Crystal & Space group & Case & Functional & Remark & Result & experiment \\
\hline
YCu₂Ga₂ & P4/nmm & - & PET-OMat-S (machine-learned potential) & without LO-TO splitting & top zone-centre optical mode 245 1/cm & - \\
Ta2Mo & C2/m & (100) surface, 12.0 Å film & N12 & - & work function Φ 3.7 eV & - \\
Co₂ZrSi₂ & I4/mmm & Mo_{Co}, 1/10 substitution & BLYP & doubtful: it includes the strain energy of another functional's geometry & substitutional energy 1.7 eV & - \\
RaAlSiH & P3m1 & - & SCAN & - & strong-absorption onset (α = 10 μm⁻¹) 1.562 eV; optical reflectivity at a wavelength of 589 nm 42.26 %; real refractive index (589 nm) 4.340; imaginary part of the refractive index at 589 nm 1.244; real refractive index (193 nm) 0.954; imaginary part of the refractive index at 193 nm 1.719 & - \\
ScPd₅In₂ & I4/mmm & neutral Nᵢ, supercell of 32 atoms & r²SCAN & - & average DOS within approximately ±0.4 eV of the Fermi level 0.320 states/eV per atom & - \\
Hf2GaN & R3m & - & PBEsol & - & bulk elastic modulus 168 GPa & - \\
Hf₂TiNi & P4/mmm & (110) slab, 8.8 Å thick film & SG4 & - & work function Φ 3.8 eV & - \\
RbLiCuAs & P2₁/m & - & M11 & - & calculated band gap 5.7 eV & - \\
Ta2BSe2 & R-3m & sheet, 1 layer & HSE06+D3(BJ) & - & average DOS within approximately ±0.2 eV of the Fermi level 0.258 states/eV per atom & - \\
Ti₃Pt₃Ge₂Si & Imm2 & (100) slab, 8.3 Å thick film & MACE-MPA-0 (machine-learned potential) & - & specific surface energy 1.7 J m⁻² & - \\
1T-tin diselenide & - & Si_{Se}, 1/18 substitution & HSE06 & - & calculated widest DOS gap near the Fermi level EF 0.389 eV; calculated occupied-unoccupied gap 0.389 eV & undoped SnSe2 (P-3m1): band gap 1.0 eV \\
IrCuZnGa & - & (100)-oriented film, film thickness ~10 Å & HSEsol & - & average DOS within approximately ±0.2 eV of the Fermi level 0.223 states/eV per atom & - \\
MgLa₂Sn₉ & P4/mmm & Pb_{Sn} (site 3 of 4), 1/18 substitution & HSE06 & - & average DOS within approximately ±0.4 eV of the Fermi level 0.426 states/eV per atom & - \\
La₂LuScO₆ & P3m1 & (112̄0) slab, 5.6 Å thick film & SOGGA & - & electron affinity (EA) 1.4 eV & - \\
K₂PdF₃Cl & Amm2 & Cu_{Pd}, 1/4 substitution & WC & - & net spin magnetization integrated over the cell 1 μ_B; largest on-site spin moment 0.576 μ_B & - \\
AlGa₃O₄ & C2 & - & r²SCAN & - & transverse sound velocity vt of the polycrystalline aggregate 3.440 km s⁻¹; Debye characteristic temperature from elastic data 482.1 K & - \\